Calculated properties

We ran DD-RSH-CAM on a Fe substitutional on Mo in 2H-MoSe2 and found that its nearest-neighbour Fe–Se distance, charge state 0 is 2.55 Å, its off-centre displacement of the Fe atom at charge 0 is 0.03 Å, its nearest-neighbour Fe–Se distance, charge state -1 is 2.54 Å, its off-centre displacement of the Fe atom at charge -1 is 0.05 Å, its nearest-neighbour Fe–Se distance, charge state -2 is 2.51 Å and its off-centre displacement of the Fe atom at charge -2 is 0.01 Å.